{"formula": "amorphous Ga-Zn oxide (Ga:Zn = 1:2)", "case": "11 O atoms (those within 4 Å of the defect) at an O vacancy (charge +2; the missing O was bonded to 1 Ga and 2 Zn; nearest metals Zn at 2.4 Å, Ga at 2.4 Å, Zn at 3.0 Å, Zn at 3.2 Å and Zn at 3.5 Å)", "xc": "r²SCAN", "remark": "not checked against measurements; a learned potential made the glass; without the cell's charged background, about 0.2 eV higher per unit of positive charge", "site-averaged initial-state O 1s CLBE shift relative to the same sites without the defect [eV]": 0.24}
{"formula": "amorphous In-Ga-Zn oxide (In:Ga:Zn = 2:1:3)", "case": "13 O atoms (those within 4 Å of the defect) at an O vacancy (charge 0; the missing O was bonded to 3 In and 1 Zn; nearest metals Zn at 1.9 Å, In at 1.9 Å, In at 2.1 Å, In at 2.3 Å and Ga at 3.3 Å)", "xc": "r²SCAN", "remark": "not checked against measurements; a learned potential made the glass", "site-averaged initial-state O 1s CLBE shift relative to the same sites without the defect [eV]": 0.05}
{"formula": "amorphous ternary oxide containing gallium and zinc in a mole ratio of 2 to 1", "case": "13 O atoms (those within 4 Å of the defect) at interstitial H (charge -1; as H on metal; nearest metals Zn at 1.6 Å, Zn at 1.7 Å, Zn at 2.8 Å, Ga at 3.0 Å and Zn at 3.1 Å)", "xc": "r²SCAN", "remark": "not checked against measurements; a learned potential made the glass; usually not the lowest form at this charge; without the cell's charged background, about 0.2 eV higher per unit of positive charge", "site-averaged initial-state O 1s CLBE shift relative to the same sites without the defect [eV]": -0.08}
{"formula": "amorphous Al₂O₃ film on amorphous InGa₃Zn₂O₈", "case": "model's 2 O atoms bonded to two Al and one Zn in the amorphous Al2O3 in a stack", "xc": "PBEsol on HSE06 geometries", "remark": "atoms' shifts narrowly missed their lab check; one small model of the interface", "avg. initial-state O 1s CLS vs. mean BE in the a-Al₂O₃ interior [eV]": 0.10, "lowest initial-state O 1s BE shift with respect to the average line position inside the a-Al₂O₃ [eV]": -0.02, "highest O 1s core-level BE shift excluding final-state effects, referenced to the mean line inside the amorphous Al₂O₃ [eV]": 0.22}